Relaxed structures from a DFT study of the Se vacancy at the Se core of the 30° Shockley partial in ZnSe (F-43m)

They can include metastable forms and reference structures, such as a clean host or a free molecule. Learned potentials proposed many of the starting structures, and made any amorphous part.

The defect in the dipole's cell (Se287Zn288, charge +2), relaxed in r2SCAN:
575
Lattice="21.4935 -19.6491 0.9503 20.2659 19.6491 -1.1305 0 0 16.0278" pbc="T T T"
Se 11.006 9.371 -0.532
Zn 27.236 10.235 -0.531
Se 27.237 12.674 -0.496
Se 15.695 6.112 -0.375
Zn 24.956 6.963 -0.415
Se 17.987 9.383 -0.377
Se 24.935 9.405 -0.435
Zn 13.33 10.181 -0.437
Zn 20.3 10.203 -0.378
Se 13.352 12.654 -0.434
Se 20.306 12.658 -0.357
Zn 15.681 13.459 -0.364
Zn 22.616 13.485 -0.4
Zn 22.727 3.68 -0.267
Se 22.664 6.126 -0.35
Zn 18.01 6.926 -0.345
Se 22.654 15.941 -0.319
Zn 18.066 16.756 -0.271
Se 25.244 -0.429 -0.07
Zn 20.612 0.404 -0.084
Zn 27.489 0.459 -0.094
Se 16.164 -3.694 0.126
Zn 18.459 -2.867 0.072
Zn 25.426 -2.887 0.12
Se 30.201 -3.634 0.232
Se 13.919 -6.971 0.316
Se 27.864 -6.958 0.251
Zn 30.183 -6.136 0.326
Zn 11.616 -2.9 0.256
Zn 9.311 -6.231 0.486
Se 9.313 -3.791 0.487
Zn 32.551 -2.918 0.573
Se 37.227 -3.724 0.66
Zn 4.694 -2.882 0.706
Se 39.692 -0.431 0.809
Se 4.853 -0.416 0.86
Se 32.768 -0.422 0.854
Zn 2.541 0.416 0.947
Zn 37.411 0.413 0.856
Se 37.584 2.861 1.057
Zn 5.121 3.688 1.173
Zn 33.082 3.791 1.2
Se 33.066 6.207 1.267
Zn 30.74 0.665 1.402
Zn 7.519 6.894 1.4
Se 9.899 2.768 1.471
Se 30.754 3.031 1.45
Se 12.186 6.094 1.546
Zn 28.412 7.021 1.455
Se 28.407 9.45 1.464
Zn 26.053 13.448 1.518
Zn 12.254 3.638 1.604
Se 26.132 6.155 1.586
Zn 14.514 6.91 1.617
Se 14.499 9.374 1.577
Se 21.462 9.388 1.624
Zn 16.82 10.188 1.624
Zn 23.768 10.206 1.576
Se 16.837 12.651 1.64
Se 23.753 12.656 1.602
Zn 10.646 0.493 1.724
Se 16.956 2.849 1.728
Se 23.899 2.852 1.745
Zn 19.26 3.667 1.748
Zn 26.161 3.718 1.661
Se 19.186 6.118 1.666
Zn 21.491 6.938 1.652
Zn 19.156 13.472 1.653
Se 19.205 15.931 1.724
Zn 21.519 16.774 1.697
Se 21.783 -0.423 1.934
Se 28.707 -0.413 1.935
Zn 17.154 0.406 1.919
Zn 24.064 0.409 1.917
Se 14.865 -0.427 1.955
Se 24.267 -16.78 2.114
Zn 19.639 -15.946 2.133
Se 19.629 -3.686 2.087
Se 26.638 -3.682 2.145
Zn 15.017 -2.87 2.126
Zn 21.932 -2.875 2.08
Se 19.701 -13.497 2.206
Se 26.664 -13.513 2.234
Zn 22.021 -12.674 2.191
Se 22.041 -10.22 2.209
Zn 17.417 -9.395 2.242
Zn 24.361 -9.41 2.228
Se 17.385 -6.951 2.217
Se 24.354 -6.949 2.189
Zn 26.674 -6.156 2.237
Zn 19.694 -6.136 2.172
Zn 28.959 -2.901 2.191
Zn 15.123 -12.646 2.288
Se 29.021 -10.275 2.323
Se 15.103 -10.212 2.321
Zn 12.756 -6.172 2.324
Se 12.728 -3.729 2.258
Zn 31.338 -9.445 2.405
Se 31.351 -6.96 2.35
Zn 10.459 -9.405 2.475
Se 10.441 -6.967 2.518
Zn 33.686 -6.184 2.514
Zn 8.148 -3.502 2.522
Se 33.731 -3.703 2.579
Se 5.786 -3.725 2.72
Zn 36.082 -2.906 2.666
Se 36.234 -0.438 2.844
Zn 40.855 0.418 2.819
Zn 33.989 0.459 2.879
Zn 5.514 0.6 2.918
Se 1.39 -0.417 2.952
Zn 36.476 3.714 3.072
Se 6.317 2.844 3.201
Se 34.152 2.886 3.182
Zn 31.911 7.02 3.287
Se 8.677 6.045 3.428
Se 29.591 6.232 3.445
Zn 8.754 3.567 3.471
Zn 29.554 3.823 3.469
Zn 11.002 6.898 3.536
Se 11.004 9.374 3.475
Zn 27.239 10.247 3.479
Se 27.231 12.69 3.514
Se 15.693 6.107 3.634
Zn 24.958 6.968 3.594
Se 17.987 9.381 3.631
Se 24.938 9.411 3.574
Zn 13.331 10.183 3.572
Zn 20.3 10.201 3.631
Se 13.352 12.656 3.573
Zn 15.682 13.461 3.644
Zn 22.617 13.48 3.624
Se 13.44 2.831 3.654
Se 27.335 2.885 3.67
Zn 15.765 3.649 3.714
Zn 22.727 3.682 3.741
Se 22.665 6.128 3.658
Zn 18.01 6.923 3.664
Se 20.306 12.657 3.652
Se 22.652 15.937 3.687
Zn 18.065 16.758 3.736
Se 20.438 2.85 3.765
Se 11.286 -0.465 3.867
Se 18.317 -0.421 3.933
Se 25.246 -0.43 3.938
Zn 13.63 0.384 3.909
Zn 20.606 0.404 3.922
Zn 27.49 0.46 3.913
Se 20.776 -16.78 4.128
Zn 23.103 -15.949 4.116
Se 16.159 -3.689 4.139
Se 23.119 -3.688 4.098
Zn 18.458 -2.869 4.082
Zn 25.428 -2.888 4.128
Se 23.173 -13.496 4.191
Zn 18.564 -12.667 4.217
Zn 25.497 -12.68 4.226
Se 18.568 -10.22 4.241
Se 25.529 -10.221 4.237
Zn 20.883 -9.404 4.212
Se 20.862 -6.951 4.18
Zn 16.223 -6.136 4.22
Zn 23.176 -6.145 4.185
Se 30.202 -3.631 4.238
Zn 11.546 -2.913 4.223
Se 16.246 -13.493 4.28
Zn 13.946 -9.399 4.333
Zn 27.858 -9.427 4.306
Se 13.917 -6.961 4.324
Se 27.864 -6.95 4.255
Zn 30.185 -6.133 4.333
Se 11.628 -10.201 4.46
Zn 9.284 -6.16 4.548
Se 9.245 -3.686 4.609
Zn 32.552 -2.917 4.58
Se 37.227 -3.723 4.666
Zn 4.693 -2.896 4.786
Se 39.691 -0.43 4.81
Se 4.815 -0.432 4.943
Se 32.769 -0.421 4.86
Zn 37.41 0.413 4.86
Zn 2.509 0.423 4.986
Se 37.585 2.861 5.063
Zn 5.106 3.695 5.206
Zn 33.082 3.793 5.206
Se 33.067 6.209 5.272
Zn 30.741 0.667 5.408
Zn 7.507 6.926 5.403
Se 9.927 2.821 5.518
Se 30.754 3.032 5.456
Zn 28.412 7.025 5.461
Se 28.407 9.454 5.47
Zn 26.077 13.485 5.543
Zn 12.256 3.652 5.637
Se 12.194 6.111 5.558
Se 26.132 6.156 5.593
Zn 14.519 6.92 5.627
Se 14.502 9.382 5.584
Se 21.465 9.39 5.632
Zn 16.823 10.192 5.631
Zn 23.77 10.217 5.586
Se 16.837 12.653 5.647
Se 23.769 12.666 5.614
Se 16.95 2.848 5.739
Zn 26.161 3.719 5.668
Se 19.185 6.117 5.675
Zn 21.49 6.94 5.66
Zn 19.156 13.473 5.662
Se 19.202 15.931 5.73
Zn 21.519 16.77 5.713
Se 23.899 2.852 5.752
Zn 19.256 3.665 5.756
Se 14.809 -0.42 5.928
Se 21.78 -0.425 5.938
Se 28.708 -0.412 5.941
Zn 10.232 0.394 5.886
Zn 17.111 0.399 5.902
Zn 24.062 0.408 5.922
Se 24.258 -16.777 6.115
Zn 19.64 -15.946 6.14
Se 19.627 -3.686 6.094
Zn 14.975 -2.866 6.125
Zn 21.93 -2.875 6.087
Se 19.703 -13.497 6.212
Se 26.659 -13.501 6.228
Zn 22.024 -12.674 6.198
Se 22.044 -10.22 6.215
Zn 17.418 -9.394 6.248
Zn 24.364 -9.412 6.237
Se 24.356 -6.95 6.197
Se 17.385 -6.949 6.222
Zn 26.676 -6.156 6.247
Zn 19.694 -6.136 6.179
Se 12.681 -3.696 6.245
Se 26.64 -3.682 6.153
Zn 28.961 -2.9 6.199
Zn 15.123 -12.644 6.294
Se 29.018 -10.252 6.323
Se 15.104 -10.209 6.326
Zn 12.751 -6.137 6.324
Zn 31.34 -9.439 6.416
Se 31.353 -6.955 6.358
Zn 10.458 -9.396 6.475
Se 10.444 -6.958 6.52
Zn 33.688 -6.181 6.523
Se 33.732 -3.701 6.586
Zn 36.084 -2.904 6.674
Zn 8.091 -2.837 6.693
Se 5.816 -3.717 6.755
Zn 40.842 0.42 6.827
Se 8.176 -0.426 6.899
Se 36.236 -0.437 6.851
Zn 33.991 0.459 6.885
Se 1.368 -0.42 6.969
Zn 5.966 0.499 6.957
Zn 36.477 3.714 7.078
Se 6.275 2.915 7.217
Se 34.153 2.885 7.187
Zn 31.91 7.023 7.291
Zn 8.661 3.667 7.445
Se 8.668 6.125 7.426
Zn 29.555 3.823 7.475
Se 29.591 6.233 7.45
Se 11.009 9.385 7.485
Zn 27.235 10.246 7.489
Se 27.232 12.681 7.527
Se 15.695 6.118 7.644
Zn 11.007 6.907 7.551
Zn 24.956 6.966 7.601
Se 17.988 9.384 7.638
Se 24.936 9.407 7.581
Zn 13.334 10.187 7.582
Zn 20.301 10.204 7.639
Se 13.354 12.659 7.581
Zn 22.619 13.488 7.63
Se 13.457 2.843 7.665
Se 27.335 2.886 7.676
Zn 15.769 3.664 7.731
Zn 22.724 3.679 7.747
Se 22.664 6.126 7.665
Zn 18.011 6.929 7.673
Se 20.308 12.659 7.659
Zn 15.683 13.462 7.652
Se 22.651 15.94 7.699
Zn 18.066 16.758 7.744
Se 20.436 2.848 7.771
Se 11.443 -0.446 7.915
Se 18.296 -0.419 7.92
Se 25.247 -0.43 7.941
Zn 20.59 0.401 7.918
Zn 27.49 0.46 7.919
Zn 13.703 0.408 7.968
Se 20.773 -16.779 8.134
Zn 23.103 -15.946 8.129
Se 16.143 -3.684 8.129
Se 23.119 -3.688 8.103
Zn 18.441 -2.866 8.081
Zn 25.428 -2.888 8.135
Se 23.176 -13.493 8.197
Zn 18.566 -12.668 8.224
Zn 25.506 -12.686 8.24
Se 18.569 -10.22 8.246
Se 25.531 -10.223 8.246
Zn 20.885 -9.405 8.219
Se 20.863 -6.952 8.185
Zn 16.214 -6.129 8.222
Zn 23.176 -6.146 8.192
Se 30.203 -3.63 8.246
Se 16.248 -13.493 8.284
Zn 13.941 -9.39 8.334
Zn 27.86 -9.43 8.322
Se 13.909 -6.953 8.319
Se 27.865 -6.951 8.266
Zn 30.185 -6.132 8.342
Zn 11.531 -2.866 8.274
Se 11.625 -10.198 8.461
Zn 9.278 -6.157 8.547
Se 9.263 -3.73 8.606
Zn 32.553 -2.917 8.588
Se 37.227 -3.722 8.674
Zn 4.693 -2.858 8.782
Se 39.689 -0.429 8.823
Se 4.79 -0.407 8.896
Se 32.77 -0.42 8.868
Zn 37.409 0.414 8.87
Zn 2.522 0.436 8.985
Zn 9.413 0.301 9.106
Se 37.584 2.862 9.07
Zn 5.101 3.697 9.234
Zn 33.083 3.79 9.211
Se 33.067 6.206 9.274
Zn 30.741 0.665 9.414
Se 9.821 2.768 9.417
Zn 7.511 6.918 9.438
Se 30.754 3.031 9.462
Zn 28.411 7.021 9.468
Se 28.408 9.447 9.477
Zn 26.072 13.497 9.544
Zn 12.182 3.559 9.629
Se 12.169 6.053 9.562
Se 26.131 6.153 9.599
Zn 14.488 6.892 9.635
Se 14.493 9.363 9.591
Se 21.464 9.39 9.639
Zn 16.813 10.182 9.639
Zn 23.768 10.217 9.592
Se 23.767 12.662 9.619
Se 16.958 2.849 9.748
Zn 26.161 3.717 9.674
Se 19.187 6.119 9.682
Zn 21.491 6.94 9.667
Se 16.834 12.646 9.654
Zn 19.154 13.471 9.668
Se 19.2 15.93 9.739
Zn 21.518 16.773 9.716
Se 23.898 2.851 9.758
Zn 19.258 3.667 9.765
Se 21.779 -0.425 9.932
Se 28.707 -0.413 9.948
Zn 17.138 0.399 9.921
Zn 24.061 0.407 9.924
Se 14.858 -0.423 9.969
Se 24.248 -16.765 10.128
Zn 19.64 -15.946 10.148
Se 19.622 -3.686 10.091
Zn 14.97 -2.868 10.13
Zn 21.925 -2.876 10.089
Se 19.704 -13.496 10.22
Zn 22.026 -12.674 10.207
Se 22.044 -10.22 10.223
Zn 24.365 -9.412 10.245
Se 24.355 -6.95 10.205
Se 17.382 -6.949 10.221
Zn 19.69 -6.136 10.182
Se 26.639 -3.682 10.161
Zn 28.96 -2.9 10.206
Se 26.659 -13.495 10.25
Zn 15.123 -12.644 10.298
Se 29.019 -10.254 10.342
Se 15.103 -10.21 10.325
Zn 17.416 -9.393 10.252
Zn 26.675 -6.157 10.256
Zn 12.746 -6.135 10.329
Se 12.692 -3.708 10.266
Zn 31.339 -9.439 10.426
Se 31.352 -6.954 10.366
Zn 10.457 -9.398 10.481
Se 10.444 -6.97 10.521
Zn 33.687 -6.181 10.53
Se 33.732 -3.701 10.594
Zn 8.123 -2.837 10.634
Se 5.824 -3.719 10.745
Zn 36.084 -2.904 10.682
Zn 40.85 0.419 10.838
Se 36.236 -0.437 10.861
Zn 6 0.377 10.904
Zn 33.99 0.46 10.894
Se 8.21 -0.473 10.997
Se 1.374 -0.417 10.974
Zn 36.477 3.716 11.086
Se 6.259 2.841 11.221
Se 34.152 2.887 11.195
Zn 31.911 7.01 11.296
Zn 8.645 3.536 11.416
Se 8.672 6.042 11.437
Zn 29.554 3.818 11.482
Se 29.59 6.227 11.457
Zn 10.992 6.882 11.544
Se 11.004 9.366 11.489
Zn 27.234 10.241 11.491
Se 27.23 12.673 11.527
Se 15.688 6.104 11.646
Zn 24.956 6.964 11.606
Se 17.984 9.379 11.644
Se 24.935 9.405 11.587
Zn 13.327 10.178 11.585
Zn 20.297 10.201 11.643
Se 13.351 12.652 11.587
Zn 22.618 13.487 11.629
Se 13.435 2.803 11.659
Se 27.334 2.883 11.682
Zn 15.737 3.643 11.724
Se 22.665 6.126 11.672
Zn 18.002 6.922 11.676
Se 20.307 12.656 11.665
Zn 15.68 13.459 11.657
Se 22.654 15.938 11.702
Se 20.442 2.85 11.779
Zn 22.728 3.681 11.754
Zn 18.065 16.757 11.751
Se 11.42 -0.51 11.913
Se 18.334 -0.422 11.926
Se 25.242 -0.431 11.948
Zn 20.617 0.403 11.925
Zn 27.487 0.458 11.925
Zn 13.632 0.338 11.982
Se 20.769 -16.779 12.144
Zn 23.098 -15.945 12.136
Se 16.156 -3.694 12.132
Se 23.114 -3.688 12.108
Zn 18.449 -2.87 12.087
Zn 25.425 -2.889 12.141
Se 23.174 -13.491 12.209
Zn 18.565 -12.667 12.231
Zn 20.882 -9.404 12.226
Se 20.859 -6.95 12.191
Zn 16.217 -6.136 12.226
Zn 23.173 -6.146 12.198
Se 16.246 -13.491 12.291
Zn 25.503 -12.68 12.251
Se 18.566 -10.218 12.252
Se 25.53 -10.219 12.257
Zn 13.944 -9.401 12.338
Zn 27.86 -9.429 12.334
Se 13.916 -6.968 12.318
Se 27.864 -6.951 12.275
Zn 30.185 -6.132 12.35
Se 30.202 -3.631 12.254
Zn 11.553 -2.852 12.311
Se 11.63 -10.214 12.461
Zn 9.276 -6.16 12.541
Se 9.269 -3.747 12.597
Zn 32.553 -2.917 12.595
Se 37.226 -3.725 12.681
Zn 4.701 -2.866 12.76
Se 39.692 -0.43 12.832
Se 4.804 -0.417 12.91
Se 32.769 -0.421 12.876
Zn 37.411 0.414 12.878
Zn 2.539 0.431 12.984
Se 37.584 2.862 13.078
Zn 5.107 3.683 13.208
Zn 33.082 3.791 13.221
Se 33.065 6.207 13.286
Zn 30.739 0.664 13.423
Zn 7.52 6.891 13.424
Se 9.889 2.761 13.456
Se 30.754 3.03 13.471
Zn 28.41 7.015 13.474
Se 28.405 9.441 13.482
Zn 26.077 13.486 13.538
Zn 12.215 3.596 13.618
Se 12.184 6.074 13.564
Se 26.13 6.15 13.606
Zn 14.501 6.902 13.636
Se 14.497 9.37 13.597
Se 21.463 9.391 13.645
Zn 16.817 10.186 13.644
Zn 23.768 10.216 13.596
Se 23.769 12.663 13.623
Zn 10.011 0.266 13.68
Se 16.958 2.85 13.745
Zn 26.161 3.715 13.682
Se 19.186 6.121 13.686
Zn 21.491 6.941 13.672
Se 16.835 12.649 13.66
Zn 19.154 13.471 13.671
Se 19.203 15.93 13.745
Zn 21.521 16.768 13.712
Se 23.899 2.85 13.766
Zn 19.258 3.67 13.767
Se 14.929 -0.443 13.941
Zn 17.189 0.407 13.92
Zn 24.063 0.407 13.935
Se 21.781 -0.424 13.95
Se 28.705 -0.413 13.955
Se 24.25 -16.77 14.134
Se 19.625 -3.685 14.102
Zn 14.998 -2.883 14.139
Zn 21.928 -2.875 14.098
Zn 19.64 -15.946 14.156
Se 19.702 -13.496 14.228
Zn 22.024 -12.675 14.215
Se 22.041 -10.22 14.232
Se 17.38 -6.949 14.233
Se 24.353 -6.949 14.212
Zn 19.689 -6.135 14.191
Se 26.636 -3.682 14.167
Zn 28.958 -2.9 14.213
Se 26.662 -13.508 14.254
Zn 15.121 -12.645 14.307
Se 29.022 -10.275 14.345
Se 15.1 -10.21 14.336
Zn 17.414 -9.394 14.26
Zn 24.362 -9.411 14.254
Zn 12.765 -6.178 14.337
Zn 26.673 -6.156 14.263
Se 12.727 -3.754 14.273
Zn 31.338 -9.447 14.426
Se 31.352 -6.961 14.372
Zn 10.463 -9.431 14.481
Se 10.459 -7.005 14.503
Zn 33.686 -6.185 14.536
Se 33.731 -3.704 14.601
Zn 8.108 -2.825 14.56
Se 5.826 -3.723 14.741
Zn 36.083 -2.906 14.688
Zn 6.078 0.409 14.84
Zn 40.853 0.418 14.846
Se 36.235 -0.438 14.867
Zn 33.99 0.459 14.901
Se 1.382 -0.421 14.976
Se 8.242 -0.507 15.123
Zn 36.476 3.715 15.093
Se 6.281 2.853 15.215
Se 34.152 2.886 15.203
Zn 31.91 7.016 15.309
Zn 8.659 3.555 15.382
Zn 29.554 3.82 15.49
Se 8.683 6.043 15.451
Se 29.59 6.229 15.466
Zn 11.002 6.891 15.542
Se 13.455 2.82 15.667
Se 27.334 2.884 15.691
Zn 15.762 3.656 15.728
Se 11.545 -0.516 15.84
Se 20.439 2.85 15.784
Zn 13.779 0.37 15.913
Se 18.325 -0.419 15.957
Zn 23.105 -15.95 16.138
Se 23.116 -3.686 16.117
Se 20.775 -16.78 16.153
Se 23.175 -13.497 16.217
Zn 18.562 -12.667 16.238
Zn 25.505 -12.689 16.25
Zn 20.88 -9.403 16.233
Se 20.859 -6.95 16.199
Zn 16.222 -6.138 16.242
Zn 23.172 -6.144 16.205
Se 16.244 -13.492 16.299
Se 18.565 -10.219 16.26
Se 25.53 -10.227 16.263
Zn 27.862 -9.439 16.333
Zn 13.945 -9.407 16.353
Se 11.625 -10.205 16.482
